We ran PW91 on hexagonal ordered Mo0.5W0.5N (P-6m2, #187) (P-6m2 configuration, 6% heteroatomic pairs) (remark: doubtful: it includes the strain energy of another functional's geometry) and found that its energy per atom referenced to the P-6m2-ordered phase with 12% unlike pairs is 2.078 meV atom⁻¹.